First-principles data

When Fm-3m CdO(100) on C2/c ZnSiO3(110) is calculated with r²SCAN+rVV10 with HSE06 band edges, the valence offset (film less substrate) is 2.14 eV and the conduction offset (film less substrate) is -2.54 eV.

We ran r²SCAN+rVV10 with HSE06 band edges on a TaRuSb(110)/HfSe3(001) heterostructure and found that its valence offset (film less substrate) is 0.520 eV and its conduction offset (film less substrate) is 0.940 eV.

When a BP(110)/CsHgF3(110) heterostructure is calculated with r²SCAN+rVV10 with HSE06 band edges, the valence offset (film less substrate) is 1.21 eV and the conduction offset (film less substrate) is 0.827 eV.

We ran r²SCAN+rVV10 with HSE06 band edges on a BaAgSb(0001)/GaSe(0001) [P6_3/mmc] heterostructure and found that its valence offset (film less substrate) is 2.13 eV and its conduction offset (film less substrate) is 0.688 eV.